PBEsol gives the In vacancy in indium phosphide (defect charge of -3) (remark: from a small supercell, whose images affect the defect strongly; a lower structure may have been missed; this charge state may not be the stable one) a distance of the 4 nearest-neighbour P atoms from the vacant lattice site of 2.20 Å.